compound & symmetry & case & functional & remark & binding energy of one added C atom [eV] & volume that one added C atom takes up [Å³] & change of the cell's net moment with one C atom added [μB] \\
\hline
Ga7Pd16Zr6 & Fm-3m & C at an interstitial site (C_{i}) & DFT-r2SCAN & - & 1.52 & -1.4 & 0.00 \\
Al2Pt5Er & I4/mmm & C at an interstitial site (C_{i}) & DFT-r2SCAN & 4f moments left out & -3.63 & 11.8 & 0.00 \\
Al7Pd16Hf6 & Fm-3m & C at an interstitial site (C_{i}) & DFT-r2SCAN & - & 1.63 & -0.2 & 0.00 \\
La15Pt44B16 & I4/mmm & interstitial C & DFT-r2SCAN & - & 0.91 & 6.5 & 0.00 \\
Pt5Pd & Cmmm & C at an interstitial site (C_{i}) & DFT-r2SCAN & - & -1.47 & 8.7 & -3.54 \\
Fe4TiSi3 & Im-3m & C at an interstitial site (C_{i}) & DFT-r2SCAN & - & -3.65 & 10.9 & 2 \\
Be2Co3U & P6/mmm & C at an interstitial site (C_{i}) & DFT-r2SCAN & - & -1.15 & 9.5 & -0.32 \\
Er16Ru3Rh3Pt42 & R3m & interstitial C & DFT-r2SCAN & 4f moments left out & 2.08 & 3.4 & -2.62 \\
Ni2La & P63/mmc & C at an interstitial site (C_{i}) & DFT-r2SCAN & - & 0.27 & 10.4 & 0.00 \\